* 4H-carborundum in P6_3mc, #186, Re substitutional on Si, 4H polytype, charge 0, spin 1/2, on the hexagonal site of Si, about Cs symmetry, nucleus: Si with 4 C at 1.86 to 1.89 Å, 3.11 Å from the atom with the most spin: HSE06 hybrid DFT (remark: a mean over unlike nuclei or directions; the isotropic part lacks core polarization) ²⁹Si A-tensor principal component of least magnitude -18.4 MHz, ²⁹Si A-tensor principal component of second-largest magnitude -18.4 MHz, ²⁹Si principal hyperfine coupling constant of largest magnitude -27.8 MHz
* a Si vacancy with added 3 H near the interface of amorphous SiO2 on amorphous InGaZnO4, 1.8 Å into the amorphous SiO2 from interface 1: HSE06 hybrid DFT (remark: one site in one model; this method missed its lab check) isotropic O-17 hyperfine coupling constant of the atom with the largest spin density, charge state 0 -40.1 MHz